We ran DFT-PBEsol on La2Ru3CoGa4 (P-4m2) and found that its formation enthalpy is -0.4 eV per atom.

We ran DFT-PBEsol on LiLa2RuO6 (P2_1/c) and found that its formation enthalpy is -2.6 eV per atom.

We ran PET-OMat-S (machine-learned potential) on Ba2CoCuN (P4/mmm) and found that its formation enthalpy is -0.2 eV per atom.

We ran RPA@r²SCAN on NbRu2Li (Fm-3m) (remark: doubtful: it includes the strain energy of another functional's geometry) and found that its formation enthalpy is -0.1 eV per atom.

When MgTi3Fe4 (R-3m) is calculated with DFT (r2SCAN) (remark: doubtful), the formation enthalpy is 0.0 eV per atom.

When Cu12Si5 (R32) is calculated with WC (remark: doubtful: it includes the strain energy of another functional's geometry), the formation enthalpy is 0.0 eV per atom.

When Ti3Se2Te4 (P-3m1) is calculated with HSE06+D3(BJ), the formation enthalpy is -1.0 eV per atom.

When PuIn3 (Pm-3m) is calculated with DFT (r2SCAN), the formation enthalpy is -0.4 eV per atom.

When LaYH2I4 (C2/m) is calculated with rVV10, the formation enthalpy is -1.5 eV per atom.

When Al3SiCP2N (Cm) is calculated with WC (remark: doubtful: it includes the strain energy of another functional's geometry), the formation enthalpy is -0.4 eV per atom.

When Ca8Pd5AuZn2 (Fmm2) (Fmm2 configuration, 50% heteroatomic pairs) is calculated with DFT-PBEsol, the formation enthalpy is -0.6 eV per atom.

When TaGe2 (P4/nmm) is calculated with PET-OMat-S (machine-learned potential), the formation enthalpy is -0.1 eV per atom.

We ran DFT (r2SCAN) on Pt2GaSn (Fdd2) and found that its formation enthalpy is -0.6 eV per atom.

When CuCo5 (Cmmm) is calculated with DFT (r2SCAN) (remark: doubtful: it includes the strain energy of another functional's geometry), the formation enthalpy is 0.1 eV per atom.

When LuCr2AlO6 (R3) is calculated with hybrid DFT (HSE06), the formation enthalpy is -2.8 eV per atom.

When Sr4Hf3O10 (I4/mmm) is calculated with DFT (r2SCAN), the formation enthalpy is -3.6 eV per atom.

We ran DFT-PBEsol on Mg2ScPd9 (R-3m) and found that its formation enthalpy is -0.4 eV per atom.

When TaNbBiO7F (Amm2) is calculated with DFT-PBEsol, the formation enthalpy is -2.2 eV per atom.

When Nb3TiSi2Sn2 (P-3m1) (P-3m1 configuration, 20% heteroatomic pairs) is calculated with DFT (r2SCAN), the formation enthalpy is -0.3 eV per atom.

We ran DFT (LDA) on Ca7As3O2 (I4/mmm) and found that its formation enthalpy is -1.8 eV per atom.

When TiIr2Ni (I-4m2) is calculated with DFT (LDA) (remark: doubtful: it includes the strain energy of another functional's geometry), the formation enthalpy is -0.5 eV per atom.

We ran PET-OMAD-S (machine-learned potential) on ZrScCu2Si2 (P21/m) and found that its formation enthalpy is -0.7 eV per atom.

When SrCoCuGa2 (P4/mmm) is calculated with DFT-PBEsol, the formation enthalpy is -0.2 eV per atom.

We ran DFT (r2SCAN) on Li3AsSSe3 (Amm2) (Cm configuration, 42% heteroatomic pairs) and found that its formation enthalpy is -0.7 eV per atom.